Calculated properties

Formula, Space group, System, Functional, Elastic strain energy [meV per atom], Shearing stress (τ) [GPa]
strontium zirconium oxide (SrZrO₃), Cmcm, shear strain of +1.8% between the [100] and [001] directions, r2SCAN meta-GGA, 1.243, 1.571